- freestanding Hf$_{0.5}$Zr$_{0.5}$O$_2$ membrane with (101) faces and 6 cation layers, derived from the tetragonal P42/nmc polymorph, indexed on the 3.6 × 3.6 × 5.2 Å cell, Hf and Zr in alternate planes, clean, 2 Sm-for-Hf substitution and 1 O vacancy per surface cell of 45 Å², dopants in the middle layers: r²SCAN+rVV10 (remark: not checked against measurements; the doped film is only metastable) average effective coordination number of Sm 7.4, average bond length around samarium 2.359 Å, mean net atomic charge of Sm from Bader analysis 2.15 e, closest Sm···Sm contact distance 3.55 Å, shortest Sm–V_O distance 4.07 Å, mean per-bond change in bond vector at large distances from the dopants 0.14 Å